PBE0-D3(BJ)/SMD//B3LYP-D4 with no outer waters predicts that the conversion of [Pd(H2O)4]²⁺ to [Pd(C2H8N2)(H2O)2]²⁺ in water with uptake of one C2H8N2 and loss of 2 H2O (ligand, in any protonation state: ethylenediamine) (remark: the same calculation in ωB97M-V/SMD missed its lab check; the method's mean absolute error on like measurements is 8.8 log units) has a log10 of the complex formation constant at 25 °C of 34.1.
optB88-vdW//rev-vdW-DF2 gives C2H5 on Al-terminated gamma-TiAl(110) (remark: the same calculation in rev-vdW-DF2 missed its lab check) a formation energy w.r.t. CH4(g) + H2(g) of 1.18 eV.
r2SCAN meta-GGA predicts that a free-standing 1.99 nm diameter [110] nanowire of cubic copper in Fm-3m (69 atoms per repeat, 300 K, current along the wire) (remark: not checked against measurements; the k-mesh may miscount a channel) has a G_ball (ΔE_F = -0.2 eV) of 45.0 G₀, a G_ball (ΔE_F = -0.1 eV) of 45.4 G₀, a G_ball (ΔE_F = +0.1 eV) of 46.4 G₀ and a G_ball (ΔE_F = +0.2 eV) of 46.6 G₀.
detailed balance with unit sticking on RPBE//rev-vdW-DF2 predicts that HCl* on the Ni-terminated δ-Ni2Si(100) surface (axes b < a < c) (remark: the same calculation in rev-vdW-DF2 missed its lab check on binding energies; some starts fell apart, so it may be short-lived) has a log10 of the thermal desorption rate constant k_des in s⁻¹ at 200 °C of 13.4, a log10 of the thermal desorption rate constant k_des in s⁻¹ at 300 °C of 13.5 and a log10 of the thermal desorption rate constant k_des in s⁻¹ at 400 °C of 13.5.
LAK on r²SCAN geometries gives an O atom (bonded to 1 In and 2 Ga at 1.85 to 2.09 Å) in amorphous In-Ga-Zn oxide (In:Ga:Zn = 3:2:1) (defect-free, quenched sample 1) (remark: such values missed their lab check; a learned potential made the glass) an oxygen-17 quadrupolar coupling C_Q of 3.81 MHz.
a collision-limit estimate on r²SCAN-D4//PBE0-D3(BJ) predicts that the gas-phase reaction ZnCl2(SMe2) → ZnCl2 + Me2S (remark: not checked against measurements) has an upper-bound log10 k(p→∞) at 200 °C, with k in s⁻¹ of 7.9, an upper-bound log10 k(p→∞) at 300 °C, with k in s⁻¹ of 9.4 and an upper-bound log10 k(p→∞) at 400 °C, with k in s⁻¹ of 10.5.
r²SCAN with semicore states predicts that an O atom (bonded to 3 In and 1 Ga at 1.85 to 2.37 Å) in a-In–Ga–Zn–O with cation ratio In:Ga:Zn = 1:1:2 (defect-free, quenched sample 3) (remark: such values missed their lab check; a learned potential made the glass) has an oxygen-17 quadrupolar coupling C_Q of -3.27 MHz.
r2SCAN meta-GGA predicts that indium at the coincidence-lattice interface of copper (111) with the nitrogen-terminated (0001) face of WC-type TaN (substituting for Cu 0.8 Å from the interface plane, one solute atom per 0.66 nm², matched at 4:3 surface cells, rotated by 30°, TaN strained by -0.6% and -0.6%) (remark: not checked against measurements; an idealized interface, with no sites tried inside the TaN) has an energy of the segregated solute minus that of the solute on a substitutional site in bulk Cu of 0.22 eV.
r²SCAN+rVV10 predicts that the reaction Si-O + H2O → Si-OH + H-O of one molecule with one Si-O bond in amorphous SiO2 with one OH group per six Si atoms (Si36O75H6 model) (at one 1.64 Å bond picked for a low transition state, with the attacked Si bonded to 4 O, and the leaving O to 2 Si at an angle of 120° to the bond, with the molecule beside it, before it reacts) (remark: the glass is a bond-switching model) has a Si···O separation of the attacked centre and the leaving atom of 1.65 Å, an internuclear distance r between the attacked silicon and the oxygen of the attacking molecule of 4.66 Å, a distance between the attacking molecule's oxygen and the transferring hydrogen of 0.97 Å and a distance of the transferred hydrogen atom from the leaving oxygen atom of 3.33 Å.
B2GP-PLYP-D3(BJ)//ωB97X-D3(BJ) gives the gas-phase dissociative electron attachment e⁻ + Fe(OH)(Me-amd) → Fe(Me-amd)⁻ + OH (Me-amd: N,N'-dimethylacetamidinato) (remark: not checked against measurements) an E_th (thermochemical, 0 K) of 4.47 eV.
optB88-vdW//rev-vdW-DF2 gives the elementary step Zn(C2H5)F* + * → ZnF* + C2H5* on W(110) (remark: this method puts whole depositions too far uphill; an adsorbate has partly split) a reaction energy at infinite separation of the adsorbed species of -0.45 eV.
harmonic transition-state theory on rev-vdW-DF2 predicts that the reaction Ru(Me-amd)2* + H* → Ru(Me-amd)* + HMe-amd* on Ru(10-11) (HMe-amd: N,N'-dimethylacetamidine, Me-amd: N,N'-dimethylacetamidinate) (remark: this method missed its lab check on barriers; the saddle is only one stage's, and another may be higher; DFT didn't follow the whole path) has a log₁₀(k_1/s⁻¹), forward step, per site with θ = 1 for each adsorbed reactant, T = 200 °C of -11.6, a log₁₀(k_1/s⁻¹), forward step, per site with θ = 1 for each adsorbed reactant, T = 300 °C of -7.0, a log₁₀(k_1/s⁻¹), forward step, per site with θ = 1 for each adsorbed reactant, T = 400 °C of -3.8 and a log₁₀(k_−1/s⁻¹), reverse step, per site with θ = 1 for each reacting adsorbate, T = 300 °C of -2.3.
HSE06 ΔSCF on r²SCAN geometries predicts that an In atom (with a share of the trapped electrons; neighbours O at 2.04, 2.19, 2.32 and 2.40 Å; nearest metal In at 2.90 Å; 5.04 Å from the defect) at an O vacancy holding one H (charge -1; as H on metal; the missing O was bonded to 3 In; nearest metals In at 2.0 Å, In at 2.2 Å, In at 2.3 Å, Ga at 3.2 Å and Zn at 3.6 Å) in low-density non-crystalline InGaZnO4 (mass density 4.75 g/cm³) (remark: not checked against measurements; a learned potential made the glass; it may ionize in a larger cell; metals trap two of the electrons, and in HSE06 such forms are almost never as stable as charge +1; without the cell's charged background, about 0.2 eV higher per unit of positive charge) has an In 3d core-level binding energy shift relative to the In average in the defect-free film of -1.21 eV.
r2SCAN meta-GGA gives interstitial H segregated to the CoAl(110)/3C-SiC(111) interface with Si termination of the SiC (one solute atom per 0.90 nm², matched at 8:11 surface cells, rotated by 12.4°, SiC strained by 3.1% and -3.3%) (remark: not checked against measurements; an idealized interface, with no sites tried inside the SiC; the host has moments that may be an artifact; may not be fully relaxed; the interface was relaxed in a higher electronic state) an E_seg at the most stable site, relative to a bulk CoAl interstitial site (negative = bound) of -1.05 eV.
r²SCAN+rVV10 gives halite-structured AlN with a cation-site Zn occupancy of 8.33% and an anion-site O occupancy of 8.33% (stress-free, one quasi-random Al44Zn4N44O4 cell) (remark: not checked against measurements) a unit-cell edge length a of 4.056 Å.
DD-r²SCAN gives C on O's site in β-Ga2O3 in C2/m (on the O site with 3 Ga neighbours at a mean 1.91 Å, net spin 1 μB at charge +3 and 0 μB at charge +2, in a metastable form at charge +3) (remark: it has rearranged away from the named sites; one charge is never the lowest (negative U); from an extrapolated curve; such barriers missed their lab check, and real ones can be far lower) a classical barrier for electron capture at charge state +3 (configuration-coordinate diagram) of 0.39 eV.